DFT results

| Crystal | Case | Theory | Remark | Result |
|---|---|---|---|---|
| Al(acac)I2/Ni₂Al₃(101̄1) (Al-terminated) | acac: acetylacetonate | r2SCAN+rVV10//rev-vdW-DF2 | the same calculation in rev-vdW-DF2 missed its lab check on binding energies; some starts fell apart, so it may be short-lived | harmonic free energy of adsorption at 10 Pa (200 °C) -1.54 eV; harmonic free energy of adsorption at 10 Pa (300 °C) -1.21 eV; harmonic free energy of adsorption at 10 Pa (400 °C) -0.89 eV |
| NH₃ adsorbate on Ir(100) | - | optB88-vdW//rev-vdW-DF2 | the same calculation in rev-vdW-DF2 missed its lab check on binding energies | harmonic free energy of adsorption at 10 Pa (200 °C) -0.23 eV; harmonic free energy of adsorption at 10 Pa (300 °C) -0.01 eV; harmonic free energy of adsorption at 10 Pa (400 °C) 0.20 eV |
| CH3I adsorbed on Si-terminated HfSi(210) (axes b < c < a) | - | rev-vdW-DF2 | this method missed its lab check on binding energies | harmonic free energy of adsorption at 10 Pa (200 °C) 0.14 eV; harmonic free energy of adsorption at 10 Pa (300 °C) 0.36 eV; harmonic free energy of adsorption at 10 Pa (400 °C) 0.58 eV |
| Si(CH3)3(OCH(CH2N(CH3)2)(CH3)) adsorbed on Cu(111) | - | optB88-vdW//rev-vdW-DF2 | the same calculation in rev-vdW-DF2 missed its lab check on binding energies | harmonic free energy of adsorption at 10 Pa (200 °C) 0.31 eV; harmonic free energy of adsorption at 10 Pa (300 °C) 0.60 eV; harmonic free energy of adsorption at 10 Pa (400 °C) 0.89 eV |
| HBr/D0_23-ZrAl₃(110) (Al-terminated) | - | optB88-vdW//rev-vdW-DF2 | the same calculation in rev-vdW-DF2 missed its lab check on binding energies | harmonic free energy of adsorption at 10 Pa (200 °C) 0.66 eV; harmonic free energy of adsorption at 10 Pa (300 °C) 0.87 eV; harmonic free energy of adsorption at 10 Pa (400 °C) 1.07 eV |
| Al(C2H5)2Cl adsorbed on Al-terminated Al3Ti(110) | - | r2SCAN+rVV10//rev-vdW-DF2 | the same calculation in rev-vdW-DF2 missed its lab check on binding energies; some starts fell apart, so it may be short-lived | harmonic free energy of adsorption at 10 Pa (200 °C) -0.01 eV; harmonic free energy of adsorption at 10 Pa (300 °C) 0.26 eV |
| Al(N(CH3)2)2F adsorbed on Al/Ru-terminated RuAl(110) | - | r2SCAN+rVV10//rev-vdW-DF2 | the same calculation in rev-vdW-DF2 missed its lab check on binding energies; the slab's lower magnetic state isn't used | harmonic free energy of adsorption at 10 Pa (200 °C) -1.71 eV; harmonic free energy of adsorption at 10 Pa (300 °C) -1.39 eV; harmonic free energy of adsorption at 10 Pa (400 °C) -1.08 eV |
| AlCl on Al/Cu-terminated θ-CuAl₂(101) | - | RPBE//rev-vdW-DF2 | the same calculation in rev-vdW-DF2 missed its lab check on binding energies | harmonic free energy of adsorption at 10 Pa (200 °C) -0.54 eV; harmonic free energy of adsorption at 10 Pa (300 °C) -0.31 eV; harmonic free energy of adsorption at 10 Pa (400 °C) -0.08 eV |
| Ni(EtCp)2 adsorbed on Ni/Si-terminated NiSi(010) (axes b < a < c) | - | optB88-vdW//rev-vdW-DF2 | the same calculation in rev-vdW-DF2 missed its lab check on binding energies | harmonic free energy of adsorption at 10 Pa (200 °C) -0.79 eV; harmonic free energy of adsorption at 10 Pa (300 °C) -0.45 eV; harmonic free energy of adsorption at 10 Pa (400 °C) -0.12 eV |
| SiF₃N(CH₃)₂/C54-TiSi₂(131) (Si/Ti-terminated, axis convention a < b < c) | - | optB88-vdW//rev-vdW-DF2 | the same calculation in rev-vdW-DF2 missed its lab check on binding energies | harmonic free energy of adsorption at 10 Pa (200 °C) 0.18 eV |
| CH₃CH₂NH₂ on Co/Si-terminated CoSi₂(110) | - | rev-vdW-DF2 | this method missed its lab check on binding energies | harmonic free energy of adsorption at 10 Pa (200 °C) 0.06 eV; harmonic free energy of adsorption at 10 Pa (300 °C) 0.32 eV; harmonic free energy of adsorption at 10 Pa (400 °C) 0.57 eV |
| SiH₃OC(CF₃)(CHC(CF₃)(O))(ads) on Rh(100) | - | optB88-vdW//rev-vdW-DF2 | the same calculation in rev-vdW-DF2 missed its lab check on binding energies; some starts fell apart, so it may be short-lived | harmonic free energy of adsorption at 10 Pa (200 °C) -1.26 eV; harmonic free energy of adsorption at 10 Pa (300 °C) -0.94 eV; harmonic free energy of adsorption at 10 Pa (400 °C) -0.63 eV |
| HfN(100) slab, Hf/N-terminated, with adsorbed atomic F | - | optB88-vdW//rev-vdW-DF2 | the same calculation in rev-vdW-DF2 missed its lab check on binding energies | harmonic free energy of adsorption at 10 Pa (200 °C) -5.38 eV; harmonic free energy of adsorption at 10 Pa (300 °C) -5.17 eV; harmonic free energy of adsorption at 10 Pa (400 °C) -4.96 eV |
| Mo(N(CH₃)₂)4 adsorbed on the Si-terminated Mo₅Si₃(110) surface | - | rev-vdW-DF2 | this method missed its lab check on binding energies; some starts fell apart, so it may be short-lived | harmonic free energy of adsorption at 10 Pa (200 °C) -0.67 eV; harmonic free energy of adsorption at 10 Pa (300 °C) -0.32 eV; harmonic free energy of adsorption at 10 Pa (400 °C) 0.03 eV |